Q: What does PBE0 give for aluminium vanadate (AlVO$_4$) (space group P$\bar{4}$2$_1$m)?
A: The calculated direct gap E$_g$,dir is 3.006 eV.

Task: estimate the optB88-vdW result for Ga2SeS (space group P3m1) (-3% biaxial strain in the (0001) plane).
Answer: calculated direct gap E$_g$,dir 1.724 eV

Q: What does DFT-PBE give for silver aluminum oxide (AgAlO$_2$) (space group R$\bar{3}$m)?
A: The calculated direct gap E$_g$,dir is 2.047 eV.

Q: What does PBE+U give for Ca$_2$LaLiO$_{12}$Ti$_4$ (space group I4/mmm) (at p = 16 GPa)?
A: The calculated direct gap E$_g$,dir is 2.532 eV.